First-principles data

Task: estimate the r²SCAN+rVV10 result for C13H14BrNO [No. 4].
Answer: distance to the next valence band 0.12 eV

Q: What does r²SCAN+rVV10 give for C2H20CdN6O12S2 [No. 2]?
A: The distance to the next valence band is 0.01 eV.

Task: estimate the r²SCAN result for NaLiScF5 [No. 15].
Answer: distance to the next valence band 0.02 eV

Q: What does r²SCAN give for Ca2TiO4 [No. 139]?
A: The distance to the next valence band is 0.27 eV.

Q: What does r²SCAN+rVV10 give for Sn3Se2S2 [No. 12]?
A: The distance to the next valence band is 0.44 eV.

Q: What does r²SCAN+rVV10 give for Na3InS3 [No. 15]?
A: The distance to the next valence band is 0.00 eV.

Q: What does r²SCAN give for NdAl3(BO3)4 [No. 15]?
A: The distance to the next valence band is 0.00 eV.

Q: What does r²SCAN+rVV10 give for NaTl2PS4 [No. 121]?
A: The distance to the next valence band is 0.30 eV.